{"compound": "diffusion of the pair of substitutional Cu and a vacancy on Ti sites along the Σ13 (510)[001] symmetric tilt grain boundary in rock-salt TiN", "method": "RPBE", "remark": "not checked against measurements", "point-defect segregation energy from bulk TiN (negative if exothermic) [eV]": -1.37}